{"formula": "In-Ga-Zn oxide (amorphous, 2:3:1 metal atomic ratio)", "case": "In atom (with a share of the trapped electrons; neighbours O at 2.13, 2.15, 2.18 and 2.20 Å; nearest metal In at 2.77 Å; 2.04 Å from the defect) at an O vacancy with one H 2.6 Å away (charge -1; as H on metal; the missing O was bonded to 3 In; the metals nearest to the vacant site are In at 1.5 Å, In at 2.0 Å, In at 2.3 Å, Ga at 3.1 Å and Zn at 3.2 Å)", "xc": "DFT-r2SCAN", "remark": "a learned potential made the glass; metals trap two of the electrons, and in HSE06 such forms are almost never as stable as charge +1", "change in s-orbital occupation in the atomic sphere relative to the same atom in the defect-free structure": 0.10}
{"formula": "atomic H adsorbed on PtSi(011) (indexed with b < a < c, Si termination) pre-dosed to 4.4 PF3 per nm²", "case": "in-plane cell area 1.58 nm²", "xc": "rev-vdW-DF2", "remark": "the surface itself rearranges; the layer rearranges into a lower form than its reference; the layer has a lower arrangement that the search missed; the search may have missed a lower arrangement of the layer", "net charge of the adsorbed species by Bader analysis [e]": -0.62, "adsorbate-induced work function change [eV]": 0.00, "largest harmonic frequency of the adsorbed species [cm⁻¹]": 2076}
{"formula": "amorphous Ga-Zn oxide (Ga:Zn = 1:1)", "case": "O atom (neighbours Ga at 1.87 Å (which has 4 O), Ga at 1.93 Å (3 O), Zn at 2.10 Å (4 O); 2.94 Å from the defect) at an O vacancy (charge 0; the missing O was bonded to 2 Ga and 1 Zn; nearest metals Ga at 1.2 Å, Ga at 1.6 Å, Zn at 2.1 Å, Zn at 2.8 Å and Ga at 3.2 Å)", "xc": "r²SCAN with half a core hole", "remark": "such values missed their lab check; a learned potential made the glass", "shift in the O K-edge absorption threshold with respect to the same atom without the defect [eV]": -0.54, "defect-induced shift of the same atom's O K-edge absorption centroid [eV]": -0.01}
{"formula": "bare Ge(100) p(2×2) surface with tilted dimers", "case": "Al atom (in AlCl2; bonded to 2 Cl, and to 2 Ge of the surface) of the adsorbed product of the step AlCl3 → AlCl2* + Cl*, adsorbate coverage of 0.78 per nm²", "xc": "r²SCAN ΔSCF on r²SCAN+rVV10 geometries", "remark": "not checked against measurements; the product may have lower forms", "Al 2p3/2 CLS relative to Al coordinated to 3 Cl in an isolated AlCl3 molecule [eV]": -4.29, "Al 2p3/2 initial-state shift vs. Al bound to 3 Cl in AlCl3(g) [eV]": -1.43, "Al 2p3/2 final-state shift (screening part only) vs. Al bonded to 3 Cl in AlCl3(g) [eV]": -2.86}
{"formula": "the reaction Mo(NH3)Cp2* → Mo(NH2)Cp2* + H* on Mo/N-terminated β-Mo2N(001)", "xc": "RPBE//rev-vdW-DF2", "remark": "an adsorbate's ring lies on the surface, and has nearly left its metal", "E_TS − E_IS, with the adsorbed reactant as initial state [eV]": 0.95}
{"formula": "interstitial H near the interface of Al2SiO5 on GaN(0001)", "case": "2.8 Å into the amorphous Al2SiO5 from interface 2, the N face, (000-1), of GaN against Al2SiO5, bonded to 1 O at charge +1, bonded to 1 Al at charge -1, Fermi level at the VBM of GaN, against H2 molecules", "xc": "DFT-HSE06", "remark": "one site in one model; its depth differs with its charge; not checked against measurements", "ΔE_f, charge state +1 [eV]": -2.44}
{"formula": "monoclinic ZrO2", "sg": "P2_1/c, monoclinic", "case": "complex formed by a F dopant on an O site and an Y dopant on a Zr site (FO–YZr), charge-state-specific ground-state geometry", "xc": "HSEsol", "remark": "the supercell may bias an open shell's anisotropy; unreliable, as a carrier is only weakly bound; not checked against measurements", "lowest principal value of the defect elastic dipole, q = -1, Fermi energy at the valence-band maximum (expansion positive) [eV]": 8.4, "second-largest principal value of the elastic dipole tensor P_ij at q = -1 with the Fermi level at the valence band edge (positive sign for expansion) [eV]": 9.2, "largest principal elastic dipole component, q = -1, Fermi level referenced to and set at the VBM (positive sign for lattice dilation) [eV]": 14.3}
{"formula": "Zn3MgSe4", "sg": "P-43m, cubic", "case": "Rh dopant on a Zn site (RhZn), chemically ordered alloy", "xc": "DFT-HSE06", "remark": "less sure for a partly filled d or f shell; the host's gap may be too narrow", "(1+/0) thermodynamic transition level above the valence band edge [eV]": 0.39, "(1+/0) thermodynamic transition level below the conduction band edge [eV]": 2.25, "(0/1−) thermodynamic transition level above the valence band edge [eV]": 2.07, "(0/1−) thermodynamic transition level below the conduction band edge [eV]": 0.57}